Calculated properties

formula, space group, case, theory, remark, result
CoCd2MgO4, Cm, -, optB88-vdW, -, net magnetization 0.00 μB/atom
AgPd6AuSn4, P-3m1, at 3 GPa, DFT-PBEsol, doubtful, density of states within about 0.4 eV of the Fermi energy 0.368 states/eV per atom
Ga6Co6Mg, P6/mmm, -, PET-OMat-S (machine-learned potential), -, bulk modulus 122 GPa
Ni5PtGe2Si4, Pm, +1.5% (010) biaxial strain, DFT-PBEsol, -, density of states within about 0.4 eV of the Fermi energy 0.294 states/eV per atom; mean biaxial stress (tension positive) 2.418 GPa
Cu2NiCo3, Cm, -2% [010] uniaxial strain, EAM (force field), -, mean atomic volume 11.2 Å³/atom
PtSi, P63/mmc, -, DFT-PBE, -, "longitudinal sound speed in the polycrystalline material 4.690 km s⁻¹; speed of sound (shear waves, polycrystal) 2.170 km s⁻¹; Debye temperature (elastic) 288.1 K"
lithium formate monohydrate (LiCH3O3), -, -1% (001) biaxial strain, PBE+D3(BJ), without LO-TO splitting, maximum zone-center phonon frequency (no LO-TO splitting) 3391 1/cm
InScN2, P3m1, +2% biaxial strain in the (0001) plane, GLLB-SC, -, directional harmonic mean hole mass ⟨1/m_h*⟩⁻¹ 1.352 m0
ordered Hf0.5Zr0.5O2, P4/nbm, -, DFT-PBEsol, -, E_form -3.54 eV per atom
elpasolite InNaRb2F6, -, -, rSCAN, -, mean atomic volume 16.0 Å³/atom
AsTe, Fm-3m, +0.8% [111] uniaxial strain, PBE+D3, -, E_strained − E_unstrained 0.096 meV atom⁻¹; axial stress under uniaxial loading (tensile positive) 0.280 GPa
CdSiCS, P3m1, -, DFT-PBEsol, -, a-axis lattice constant 3.643 angstrom; c-axis length 6.267 angstrom; mass per unit volume 4.254 g/cm^3; mean nearest-neighbour (NN) spacing 2.012 angstrom
ordered HfSn0.5Si0.5O4, I-4m2, +3% (001) biaxial strain, DFT (LDA), -, mean atomic volume 12.1 Å³/atom
nickeline (NiAs), P63/mmc, at 5 GPa, DFT (LDA), -, density of states within about 0.2 eV of the Fermi energy 0.526 states/eV per atom; average Fermi velocity 5.942 10⁵ m/s
WTa3C4, R-3m, at 5 GPa, DFT-PBEsol, -, a-axis lattice constant 3.109 angstrom; c-axis length 30.41 angstrom; mass per unit volume 15.16 g/cm^3; mean nearest-neighbour (NN) spacing 2.190 angstrom; shortest C nearest-neighbour distance 2.175 angstrom; first-shell C bond distance (max.) 2.209 angstrom
NiFe2Co, P4mm, -, MEAM (force field), -, "stiffness matrix element C44 91.22 GPa; ν (Hill average) 0.342; longitudinal sound speed in the polycrystalline material 5.760 km s⁻¹; speed of sound (shear waves, polycrystal) 2.822 km s⁻¹; Debye temperature (elastic) 418.7 K"
AuAlPCl, R3m, -, PBE+D3(BJ), -, mean atomic volume 19.2 Å³/atom
hcp Pd, P63/mmc, -, DFT-PBEsol, without LO-TO splitting, maximum zone-center phonon frequency (no LO-TO splitting) 224 1/cm
ReMo3S4Se4, P-6m2, -1% (0001) biaxial strain, PBE+D3(BJ), -, density of states within about 0.4 eV of the Fermi energy 0.261 states/eV per atom; spin polarization ratio near the Fermi energy 17.34 %; E_strained − E_unstrained 2.670 meV atom⁻¹; mean biaxial stress (tension positive) -2.095 GPa
normal spinel Ga2MgO4, -, -, PBE0@PBE, -, computed E_g^dir 6.020 eV
PdPtSi2, P21/m, -1% (010) biaxial strain, DFT-PBEsol, -, computed band gap E_g 0.00 eV
GeSi2C2, R3m, at 4.5 GPa, GFN1-xTB (tight binding), -, computed band gap E_g 0.00 eV
CuCo, P3m1, constrained to the CoAl lattice, revTPSS, -, computed band gap E_g 0.00 eV
Al2LuLaO6, Pmma, "33% unlike-species pairs, Pmma ordering", DFT-PBE, -, mean atomic volume 10.6 Å³/atom